Computed values

Calculations on AgBC₄P₄ (P-43m) with GGA-PBEsol yield a mean electronic relative permittivity of 3.886, a long-wavelength refractive index (mean over directions) of 1.971 and a birefringence (extraordinary less ordinary index) of 0.000.
Calculations on Cs₃NaS (Pm-3m) with GGA-PBEsol (remark: doubtful) yield a mean electronic relative permittivity of 8.222 and a long-wavelength refractive index (mean over directions) of 2.867.
Calculations on NaAgC2 (P4/mmm) with GGA-PBEsol yield a mean electronic relative permittivity of 4.225 and a long-wavelength refractive index (mean over directions) of 2.055.
Calculations on AtCa₂O₆Rb (R-3) (keeping the RbSr₂O₆At lattice) with GGA-PBEsol (remark: doubtful) yield a mean electronic relative permittivity of 3.763 and a long-wavelength refractive index (mean over directions) of 1.940.